Simulation summary

bismuth metaphosphate (BiP3O9) in C2221, #20
functional: r²SCAN shifted to the HSE06 gap with spin–orbit coupling
refractive index at long wavelengths: 1.73
electronic permittivity: 3.00
refractive index at 589 nm: 1.76
birefringence at long wavelengths: 0.011
birefringence at 589 nm: 0.010
Abbe number: 41

Rb2PbGeI6 in Fm-3m, #225
functional: r²SCAN+rVV10 shifted to the HSE06 gap
refractive index at long wavelengths: 2.62
electronic permittivity: 6.86
refractive index at 589 nm: 3.30
onset of direct absorption at 1 per μm: 1.25 eV
computed onset above band gap: 0.05 eV
onset of direct absorption at 10 per μm: 2.00 eV